DFT results

Q: What does HSEsol give for AuCs<sub>2</sub>H<sub>5</sub>(100) (I4mm) (6.2 Å thick layer) (remark: doubtful: it includes the strain energy of another functional's geometry)?
A: The γ<sub>surf</sub> is 0.14 J/m2.

Q: What does DFT (r2SCAN) give for ordered Mg<sub>0.4</sub>Cd<sub>0.6</sub>Te (I-4m2)?
A: The volume is 34.6 Å³/atom.

Q: What does hybrid DFT (HSE06) give for Mg2Hg4MnZnTe8 (I-42m, no. 121)?
A: The net spin moment is 0.31 Bohr magnetons per atom.

Task: estimate the hybrid DFT (HSE06) result for Pd4Ni2Si5Ge3 (Cm) (remark: doubtful: it includes the strain energy of another functional's geometry).
Answer: formation energy per atom -0.33 eV atom⁻¹